Calculated properties

Within r2SCAN+rVV10, FE Hf0.5Zr0.5O2(111) (Pca2_1) between (111)-oriented rhodium plates with no voltage across them (6 cation planes thick, ordered alloy, fcc Rh strained to fit the film, abrupt single-domain model, polarization counted from cubic fluorite, polarized from bottom to top, with one O vacancy in the outermost layer at the bottom interface, one per 45 Å², neutral cell, planes counted from the interface that the polarization points away from) (remark: not checked against measurements) is found to have an out-of-plane polar cation–anion displacement in cation layer 1 of 0.12 Å, an out-of-plane polar cation–anion displacement in cation layer 2 of 0.17 Å, an out-of-plane polar cation–anion displacement in cation layer 3 of 0.18 Å, an out-of-plane polar cation–anion displacement in cation layer 4 of 0.18 Å, an out-of-plane polar cation–anion displacement in cation layer 5 of 0.18 Å and an out-of-plane polar cation–anion displacement in cation layer 6 of 0.24 Å.
a shorted capacitor of polar (Pca21) Hf0.5Zr0.5O2 (111) between Ru(0001) electrodes (6 cation planes thick, ordered alloy, hcp Ru strained to fit the film, abrupt single-domain model, polarization counted from cubic fluorite, with 1/4 O removed for each outermost cation at its top interface, polarized toward the top interface, planes counted from the interface that the polarization points away from) was studied in r2SCAN+rVV10 (remark: not checked against measurements), where its out-of-plane polar cation–anion displacement in cation layer 1 equals 0.15 Å, its out-of-plane polar cation–anion displacement in cation layer 2 equals 0.18 Å, its out-of-plane polar cation–anion displacement in cation layer 3 equals 0.17 Å, its out-of-plane polar cation–anion displacement in cation layer 4 equals 0.17 Å, its out-of-plane polar cation–anion displacement in cation layer 5 equals 0.17 Å and its out-of-plane polar cation–anion displacement in cation layer 6 equals 0.22 Å.